Task: estimate the r²SCAN result for an O atom (bonded to 1 Ga and 2 Zn; 3.25 Å from the defect) at an O vacancy holding one H (charge -1; as H on metal; the missing O was bonded to 2 In and 2 Zn; nearest metals Zn at 1.9 Å, In at 2.0 Å, In at 2.5 Å, Zn at 2.8 Å and In at 3.5 Å) in InGaZnO₄ (amorphous, quench rate = 270 K/ps) (remark: such values missed their lab check; a learned potential made the glass; metals trap two of the electrons, and in HSE06 such forms are almost never as stable as charge +1; includes a lasting rearrangement of the glass).
Answer: electric quadrupole coupling constant C_Q of the O-17 nucleus 4.47 MHz and asymmetry parameter of the nuclear quadrupole interaction 0.74